Ti₂VO₄ (space group C2/c), double counting: following, bands: r2scan, kelvin: 600, wavelength: 633 by r2SCAN+DMFT at 600 K with no U on the anions (remark: as a metal, which may be false) -> energy gap of the paramagnetic state in the DFT+DMFT calculation of optical properties 0.0 eV, DMFT reflectance at 633 nm 18 %, DMFT absorption coefficient at 633 nm 19.6 per μm, ratio of DMFT to DFT optical spectral weight up to 0.5 eV 33 %, solar absorptance α_s of the smooth metallic surface (DMFT) 74 %, visible light transmittance of a 10 nm metal film (DMFT) 74 %
In₃VO₆ (space group Ia-3), double counting: following, bands: r2scan, kelvin: 600, wavelength: 633 by r2SCAN+DMFT at 600 K with no U on the anions (remark: as a metal, which may be false) -> energy gap of the paramagnetic state in the DFT+DMFT calculation of optical properties 0.0 eV, DMFT reflectance at 633 nm 16 %, DMFT absorption coefficient at 633 nm 2.4 per μm, ratio of DMFT to DFT optical spectral weight up to 0.5 eV 3 %, solar absorptance α_s of the smooth metallic surface (DMFT) 84 %, visible light transmittance of a 10 nm metal film (DMFT) 88 %